{"compound": "titanium orthosilicate", "space_group": "I-4m2, no. 119", "method": "SCAN", "remark": "doubtful", "effective mass of electrons [mₑ]": 3.88}
{"compound": "calcium mercury bromide CaHgBr2", "space_group": "R-3m, no. 166", "method": "DFT (r2SCAN)", "effective mass of electrons [mₑ]": 0.57}